Simulation summary

* AuGeSe3 (C2/m): r²SCAN+rVV10 per-atom electron population of the occupied Au(5d) states 9.5, centre of gravity of the occupied Au 5d states with respect to the Fermi energy -4.58 eV, per-atom electron population of the occupied Ge(4s) states 1.4, centre of gravity of the occupied Ge 4s states with respect to the Fermi energy -10.26 eV, per-atom electron population of the occupied Ge(4p) states 2.3, per-atom electron population of the occupied Se(4p) states 4.4
* TaSeS (P-3m1): r²SCAN+rVV10 per-atom electron population of the occupied Ta(5d) states 3.8, per-atom electron population of the occupied Se(4p) states 4.3, centre of gravity of the occupied Se 4p states with respect to the Fermi energy -3.09 eV, per-atom electron population of the occupied S(3p) states 4.4, centre of gravity of the occupied S 3p states with respect to the Fermi energy -3.63 eV
* intermetallic Mg6PdZn (I4/mmm): r²SCAN (remark: metallic, and in good metals electrons carry most of the heat) B/G 1.94, speed of sound (longitudinal) 5.02 km s⁻¹, shear sound velocity 2.78 km s⁻¹, mean acoustic wave velocity 3.09 km s⁻¹, Debye temperature θD 343 K, glass limit of κ_lat 0.82 W m-1 K-1
* potassium tin telluride (K2SnTe3) (Cmce), Sn-119 Mossbauer data: r²SCAN+rVV10 chemical isomer shift of tin relative to SnO2 or CaSnO3 1.89 mm/s, electric quadrupole splitting at the tin nucleus -0.68 mm/s, electric field gradient Vzz at Sn 8.00 ×10²¹ V/m², tin electric field gradient (EFG) asymmetry parameter 0.37
* nickel tin germanide (NiSnGe) (Pnma): r²SCAN ρλ along the worst axis 14.7 ×10⁻¹⁶ Ω m²
* yttrium nickel phosphide (YNiP) (P63/mmc): r²SCAN optical reflectivity R at 450 nm 31 %, optical reflectivity R at 550 nm 37 %, optical reflectivity R at 633 nm 54 %, optical reflectivity R at 650 nm 55 %
* MgGaAs (C2): r²SCAN magnitude of CQ(Ga) 50.4 MHz, highest pure quadrupole resonance frequency of gallium 26.7 MHz, electric field gradient Vzz at As 11.5 ×10²¹ V/m², arsenic electric field gradient (EFG) asymmetry parameter 0.83, magnitude of CQ(As) 86.2 MHz, highest pure quadrupole resonance frequency of arsenic 47.8 MHz
* intermetallic CaTi2Rh2 (I4/mmm): r²SCAN enthalpy of formation -0.61 eV atom⁻¹
* intermetallic ScZrFeRu (F-43m): r²SCAN dip position in the reflection spectrum 480 nm, reflectance at the dip 46 %
* Zr3C2N (I4/mmm): r²SCAN interband ε2 at 3 eV 8.9, interband ε2 at 5 eV 11
* Li5Mn3Cr2O10 (P-1): r²SCAN+U enthalpy of formation -2.23 eV atom⁻¹
* intermetallic CaAu6Zn6 (Immm): r²SCAN volume-normalised absorption cross-section of a small spherical particle in water over 400–700 nm 15 μm²/μm³, volume-normalised absorption cross-section of a small spherical particle in water over 700–1350 nm 2.3 μm²/μm³